DFT results

DFT-r2SCAN gives dissolved Mg in VN (vanadium nitride) [#187] (rich limits set by the pure elements or spontaneous vacancies, ignoring other compounds) (remark: this method missed its lab check; a structure wasn't relaxed in its final electronic state; this route is in doubt) an equilibrium activation energy for diffusion by the V vacancy mechanism, relative to its most stable site (V-rich limit) of 6.62 eV and an equilibrium E$_a$ for V-vacancy-assisted diffusion from the ground-state site, N-rich of 3.91 eV.